At the r2SCAN+D3(BJ)-ATM level, a neutral vacancy on the Zr sublattice in NWZr in P4/nmm, no. 129 (24-site supercell, all Δμ = 0 relative to the elemental phases) shows a formation enthalpy of 2.36 eV. According to OFR2, AgIn$_2$Pd$_2$Sc in I4mm, no. 107 has a N(E) within ~0.4 eV of E$_F$ of 0.341 states/eV per atom. At the HSE06 level, CuFeSe$_2$ in P$\bar{4}$2m, no. 111 shows a largest on-site spin moment of 3.610 Bohr magnetons. According to HSE06, Ge substituting for P in K4BeP2 in R-3m (1 in 14) (remark: doubtful) has a calculated maximum gap around the Fermi energy of 0.817 eV.